DFT results

tetragonal Zr<sub>4</sub>Al (space group I4/m) / PBEsol (remark: without LO-TO splitting) / top zone-centre optical mode: 246 cm-1
rhombohedral HgAsP (space group R3m) / MACE-MPA-0+D3(BJ) (machine-learned potential) (remark: without LO-TO splitting) / top zone-centre optical mode: 322 cm-1
tetragonal CrFe<sub>5</sub>Al<sub>4</sub> (space group P4/mmm) / PET-OMat-S (machine-learned potential) (remark: without LO-TO splitting) / top zone-centre optical mode: 370 cm-1
orthorhombic Sc<sub>6</sub>FeZn<sub>5</sub> (space group Immm) / PBEsol (remark: without LO-TO splitting) / top zone-centre optical mode: 251 cm-1
cubic YRhSb (space group F-43m) / PET-OMat-S (machine-learned potential) (remark: without LO-TO splitting) / top zone-centre optical mode: 167 cm-1
tetragonal Y<sub>2</sub>AuSi<sub>2</sub> (space group P4/mbm) / PET-OMAD-S (machine-learned potential) (remark: without LO-TO splitting) / top zone-centre optical mode: 393 cm-1
orthorhombic MnAu<sub>2</sub>Sn<sub>6</sub> (space group Immm) / MACE-MPA-0 (machine-learned potential) (remark: doubtful: it relaxed to a cell whose proportions differ from the given one's by over 8%; without LO-TO splitting) / top zone-centre optical mode: 168 cm-1
tetragonal Sc<sub>2</sub>RuBi (space group P4/mmm) / MACE-MPA-0 (machine-learned potential) (remark: without LO-TO splitting) / top zone-centre optical mode: 233 cm-1
rhombohedral ordered Mg<sub>0.2</sub>Cd<sub>0.8</sub>S<sub>0.6</sub>Se<sub>0.4</sub> (space group R3m) / PET-MAD-S 1.6 (machine-learned potential) (remark: without LO-TO splitting) / top zone-centre optical mode: 368 cm-1
Hf3ZrBi2As2 (space group P3m1) / PBEsol (remark: without LO-TO splitting) / top zone-centre optical mode: 261 cm-1
SrNi2Si2 (space group I4/mmm) / PBEsol (remark: without LO-TO splitting) / top zone-centre optical mode: 352 cm-1
hexagonal La<sub>2</sub>Rh<sub>3</sub>Ge (space group P6<sub>3</sub>/mmc) / MACE-MPA-0 (machine-learned potential) (remark: without LO-TO splitting) / top zone-centre optical mode: 203 cm-1
orthorhombic CrCo<sub>5</sub> (space group Amm2) / PBEsol (remark: doubtful; without LO-TO splitting) / top zone-centre optical mode: 310 cm-1
Ga2AlAsTe3 (space group Cm) / PET-OMat-S (machine-learned potential) (remark: without LO-TO splitting) / top zone-centre optical mode: 341 cm-1
monoclinic Pt<sub>5</sub>Sn (space group C2/m) / MACE-MPA-0 (machine-learned potential) (remark: without LO-TO splitting) / top zone-centre optical mode: 160 cm-1
In3B2PAs4 (space group Imm2) / PBEsol (remark: without LO-TO splitting) / top zone-centre optical mode: 560 cm-1